{"compound": "wurtzite AlN", "space_group": "P63mc", "system": "Ga on Al's site next to a vacancy of N, charge -2, spin 1/2, about Cs symmetry, nucleus: Al with 4 N at 1.86 to 1.90 Å, 5.25 Å from the atom with the most spin, mean of 2 alike", "method": "DD-PBE0 on HSE06 geometries", "remark": "the isotropic part lacks core polarization", "isotropic ²⁷Al hyperfine coupling a [MHz]": 26.6, "axial ²⁷Al hyperfine coupling b (A∥ = a + 2b) [MHz]": 1.62}
{"compound": "surface dissociation step HfH(NH)Cl* + * → Hf(NH)Cl* + H* on Hf/N-terminated HfN(100)", "method": "rev-vdW-DF2", "remark": "this method puts whole depositions too far uphill", "reaction energy (each species adsorbed separately) [eV]": 0.48}
{"compound": "single Mo atom adsorbed at an A-type, square-microfaceted step of Pd(111)", "method": "RPBE", "remark": "the same calculation in r2SCAN+rVV10 missed its lab check on metal adatoms; the adatom is metastable, as it's lower once it enters or rearranges the surface; functionals disagree on its spin; the slab's magnetism may be an artefact", "adsorption energy at the step's foot, from the free atom (negative if bound) [eV]": -4.596}
{"compound": "SiH3CH3* → SiH2CH3* + H* step on Si-terminated NbSi2(10-12) at a CH3 precoverage of 7.8 nm⁻²", "system": "surface cell area 1.53 nm²", "method": "harmonic transition-state theory on optB88-vdW//rev-vdW-DF2", "remark": "the same calculation in rev-vdW-DF2 missed its lab check on clean surfaces' barriers; the surface itself rearranges; the layer rearranges into a higher form than its reference, and a lower one may exist; an adsorbed state may be short-lived; the barrier may be far too high, as the path may not begin at the reactant's lowest pose; may include a further rebuilding of the surface", "log10 of the backward rate constant in s⁻¹ (300 °C, per site at unit coverages)": 8.5}
{"compound": "F at the fcc Au Σ5 (210)[001] symmetric tilt GB", "system": "A = 0.76 nm² per solute", "method": "RPBE", "remark": "only its sign in r2SCAN was checked against measurements", "Rice-Wang change in the work of separation per solute atom (negative if embrittling) (solute left where the cleavage finds it) [eV]": -0.58}
{"compound": "Zn2SiO4 (amorphous)", "system": "reaction Si-O + H2 → Si-H + H-O of one molecule with one Si-O bond, for a representative 1.61 Å bond between the Si under attack (bound to 4 O) and the leaving-group O (bound to 1 Si and 2 Zn, at 118° and 148° to the bond)", "method": "transition-state theory on r²SCAN+rVV10", "remark": "not checked against measurements; a learned potential made the glass; other bonds change too; the search is unsure in glasses with a metal; reducing the cations instead may be far more favourable; the highest of 2 saddles; rough, as the saddle's unstable mode wasn't resolved; the attacked bond doesn't fully break; a higher saddle may lie on the way; no tunnelling or back reaction", "log10 of the rate constant in s⁻¹ (once the molecule is beside the bond, 400 °C)": -3.6, "log10 of the rate per bond in s⁻¹ (in equilibrium with the gas at 1 bar, 400 °C)": -8.5, "log10 of the rate constant in s⁻¹ (once the molecule is beside the bond, 900 °C)": 2.8, "log10 of the rate per bond in s⁻¹ (in equilibrium with the gas at 1 bar, 900 °C)": -2.2}
{"compound": "RuCl4 on the (0001) surface of ruthenium precovered with 9.8 oxygen atoms per nm²", "system": "surface cell area 1.02 nm²", "method": "RPBE//rev-vdW-DF2", "remark": "the same calculation in rev-vdW-DF2 missed its lab check on clean surfaces", "adsorption energy (negative if bound) [eV]": -0.18}
{"compound": "In-Ga-Zn oxide (amorphous, 2:3:1 metal atomic ratio)", "system": "O atom (bonded to 1 In and 2 Ga; 2.84 Å from the defect) (the higher in shift of 2 such) at an O vacancy holding two H (charge 0; as two H on metals; the missing O was bonded to 1 In and 2 Ga; nearest metals Ga at 1.8 Å, In at 2.2 Å, Ga at 2.4 Å, Ga at 3.4 Å and Ga at 3.8 Å)", "method": "r2SCAN", "remark": "not checked against measurements; a learned potential made the glass; with the core hole its sign may differ", "initial-state O 1s binding-energy shift (relative to its element's mean in the defect-free film) [eV]": 0.20, "initial-state O 1s binding-energy shift (relative to the same atom without the defect) [eV]": -0.06}
{"compound": "In-Ga-Zn oxide (amorphous, 10:1:1 metal atomic ratio)", "system": "O atom (bonded to 4 In; 3.35 Å from the defect) at an O vacancy (charge 0; the missing O was bonded to 3 In and 1 Ga; nearest metals Ga at 1.7 Å, In at 1.9 Å, In at 2.4 Å, In at 2.9 Å and In at 3.5 Å)", "method": "r2SCAN", "remark": "such values missed their lab check; a learned potential made the glass; the sign means little, as η is near 1", "quadrupole coupling C_Q of ¹⁷O [MHz]": -2.51, "field-gradient asymmetry η": 0.96}
{"compound": "the reaction RhH(CO)4* → RhH(CO)3* + CO* on Rh(111) precovered with 7.9 CO per nm²", "system": "1.01 nm² cell", "method": "harmonic transition-state theory on rev-vdW-DF2", "remark": "this method missed its lab check on clean surfaces' barriers; a bond is so stretched that an adsorbate may be little more than its pieces; a ligand is bound by another atom than usual; a pose with a barely broken bond is lower; an adsorbed state may be short-lived; the saddle has no imaginary mode on a rigid slab; may be too fast, as any rise to the separated fragments isn't counted", "log10 of the forward rate constant in s⁻¹ (200 °C)": 12.3, "log10 of the forward rate constant in s⁻¹ (300 °C)": 12.4, "log10 of the forward rate constant in s⁻¹ (400 °C)": 12.4}
{"compound": "Si vacancy defect near the (111) Si/SiO2 interface", "system": "3.8 Å into the Si from interface 2, at a site bonded to 4 Si", "method": "TASK", "remark": "one site in one model; a metastable level in HSE06; the defect moves or rebonds away from this site; a nearby site is lower; a lower state of another sort isn't counted; the same calculation in HSE06 missed its lab check", "transition level above valence band of Si (+2/+1) [eV]": 0.59}
{"compound": "ZB indium phosphide", "system": "Ru_In center, ground-state structure at each charge state q", "method": "DD-r²SCAN", "lowest principal value of the elastic dipole (positive if it expands the crystal) (charge 0) [eV]": -9.7, "middle principal value of the elastic dipole (positive if it expands the crystal) (charge 0) [eV]": -9.2, "highest principal value of the elastic dipole (positive if it expands the crystal) (charge 0) [eV]": -3.7}